Crystal  Space group  Method  Atomic volume [Å3/atom]
Ti3Tl  Pm-3n  r²SCAN  18.1